[DFT (r2SCAN)] Hf6Zr2Co (Amm2, no. 38): net magnetic moment = 0.00 μB/atom